DFT results

Randomly placed Co atoms on Cu sites in CuAl2 in I4/mcm (2.9 per 100 lattice sites, or 9% of the Cu sites) was studied in DFT-PBEsol, where its typical nearest-neighbour Co–Co separation equals 4.67 Å, its typical shortest Co–Cu distance for each Co atom equals 2.43 Å, its typical shortest Co–Al distance for each Co atom equals 2.46 Å, its typical nearest-neighbour Cu–Cu separation equals 2.39 Å, its typical shortest Cu–Al distance for each Cu atom equals 2.54 Å and its typical nearest-neighbour Al–Al separation equals 2.71 Å.